With r2SCAN, we obtain for the (013) surface of Ru2Si (Pnma) a work function Φ of 4.8 eV.
With r2SCAN, we obtain for GaV8 (R-3, no. 148) a maximum atomic magnetic moment μ_max of 0.94 Bohr magnetons, a spontaneous magnetization of 0.18 T and a magnitude of the spin polarisation P at the Fermi energy of 10 %.